Computed values

DFT-r2SCAN run on CaAgF3 (space group #62) finished: averaged Ag self-IFC = 53 N/m, averaged Ca self-IFC = 162 N/m, averaged F self-IFC = 74 N/m
DFT-r2SCAN run on CrOSe (space group C2/m) finished: averaged Cr self-IFC = 235 N/m, averaged O self-IFC = 186 N/m, averaged Se self-IFC = 147 N/m
r2SCAN+rVV10 run on Tl2Au2P2Se6 (space group #12) finished: averaged Tl self-IFC = 19 N/m, averaged Au self-IFC = 110 N/m, averaged P self-IFC = 284 N/m, averaged Se self-IFC = 126 N/m
r2SCAN+rVV10 run on GeS (space group #186) finished: averaged Ge self-IFC = 116 N/m, averaged S self-IFC = 121 N/m
r2SCAN+U run on Ga2AlCrO6 (space group #146) finished: averaged Ga self-IFC = 285 N/m, averaged Al self-IFC = 300 N/m, averaged Cr self-IFC = 402 N/m, averaged O self-IFC = 260 N/m
r2SCAN+rVV10 run on PtGeS3 (space group #12) finished: averaged Pt self-IFC = 250 N/m, averaged Ge self-IFC = 255 N/m, averaged S self-IFC = 181 N/m
DFT-r2SCAN run on Ti4GeSi7 (space group P-1) finished: averaged Ti self-IFC = 212 N/m, averaged Ge self-IFC = 180 N/m, averaged Si self-IFC = 160 N/m
r2SCAN+U run on Y2TiVO6 (space group P21/c) finished: averaged Y self-IFC = 206 N/m, averaged Ti self-IFC = 342 N/m, averaged V self-IFC = 262 N/m, averaged O self-IFC = 183 N/m
r2SCAN+rVV10 run on GeS2 (space group #72) finished: averaged Ge self-IFC = 276 N/m, averaged S self-IFC = 154 N/m
r2SCAN+rVV10 run on AgCuGa2Te2Se2 (space group #5) finished: averaged Ag self-IFC = 59 N/m, averaged Cu self-IFC = 60 N/m, averaged Ga self-IFC = 135 N/m, averaged Te self-IFC = 137 N/m, averaged Se self-IFC = 126 N/m
DFT-r2SCAN run on BaIr2B2 (space group #139) finished: averaged Ba self-IFC = 67 N/m, averaged Ir self-IFC = 308 N/m, averaged B self-IFC = 180 N/m
r2SCAN+rVV10 run on tetragonal Rb2TeBr6 finished: averaged Rb self-IFC = 16 N/m, averaged Te self-IFC = 184 N/m, averaged Br self-IFC = 48 N/m
DFT-r2SCAN run on pseudo-scheelite CsReO4 finished: averaged Cs self-IFC = 30 N/m, averaged Re self-IFC = 1276 N/m, averaged O self-IFC = 303 N/m
DFT-r2SCAN run on La2O2Se (space group #194) finished: averaged La self-IFC = 176 N/m, averaged O self-IFC = 114 N/m, averaged Se self-IFC = 87 N/m
DFT-r2SCAN run on AgCuGaF6 (space group #15) finished: averaged Ag self-IFC = 55 N/m, averaged Cu self-IFC = 224 N/m, averaged Ga self-IFC = 357 N/m, averaged F self-IFC = 123 N/m
r2SCAN+U run on double perovskite Ba2CoMoO6 finished: averaged Ba self-IFC = 112 N/m, averaged Co self-IFC = 139 N/m, averaged Mo self-IFC = 534 N/m, averaged O self-IFC = 173 N/m
r2SCAN+rVV10 run on Sr3B2Se6 (space group #15) finished: averaged Sr self-IFC = 65 N/m, averaged B self-IFC = 241 N/m, averaged Se self-IFC = 133 N/m
r2SCAN+rVV10 run on SiSe2 (space group #122) finished: averaged Si self-IFC = 246 N/m, averaged Se self-IFC = 145 N/m
r2SCAN+U run on MnVF4 (space group Cmmm) finished: averaged Mn self-IFC = 165 N/m, averaged V self-IFC = 244 N/m, averaged F self-IFC = 107 N/m
DFT-r2SCAN run on perovskite-type CuTa2O6 (space group #47) finished: averaged Cu self-IFC = 200 N/m, averaged Ta self-IFC = 441 N/m, averaged O self-IFC = 227 N/m
DFT-r2SCAN run on ZnBe3Te4 (space group #215) finished: averaged Zn self-IFC = 106 N/m, averaged Be self-IFC = 94 N/m, averaged Te self-IFC = 137 N/m
r2SCAN+rVV10 run on TlSn2Br5 (space group #140) finished: averaged Tl self-IFC = 17 N/m, averaged Sn self-IFC = 55 N/m, averaged Br self-IFC = 44 N/m
DFT-r2SCAN run on Ho2OSeF2 (space group #176) finished: averaged Ho self-IFC = 202 N/m, averaged O self-IFC = 192 N/m, averaged Se self-IFC = 117 N/m, averaged F self-IFC = 107 N/m
r2SCAN+rVV10 run on MoSeS (space group #164) finished: averaged Mo self-IFC = 383 N/m, averaged Se self-IFC = 197 N/m, averaged S self-IFC = 199 N/m